Crystal; Symmetry; Functional; Strength of the strongest infrared line in HSE06 [km/mol per formula unit]; Strength per volume of all the infrared lines in HSE06 [km/mol per Å³]; Share of the strongest infrared line in the strength of all, in HSE06 [%]; Highest vibration at Γ, without the longitudinal shift, in HSE06 [cm⁻¹]
Cs2MgBr2Cl2; I4/mmm; HSE06; 338; 4.34; 31; 283